DFT results

Crystal	Case	Functional	Remark	Thermodynamic charge transition level ε(-1/-2) referenced to the In$_{0.5}$Ga$_{0.5}$As valence band maximum [eV]
As dangling bond backed by one each of As, Ga and In, with an Cl atom added, near the interface of Al$_{2}$O$_{3}$ on As-terminated In$_{0.5}$Ga$_{0.5}$As(001)	interface 2: In$_{0.5}$Ga$_{0.5}$As(001)/Al$_{2}$O$_{3}$, lower In$_{0.5}$Ga$_{0.5}$As face, As termination, 1.3 Å into In$_{0.5}$Ga$_{0.5}$As	TASK	one site in one model; a lower structure may be missing; the passivant doesn't stay bonded at the defect; the defect moves or rebonds away from this site; the same calculation in HSE06 missed its lab check	0.33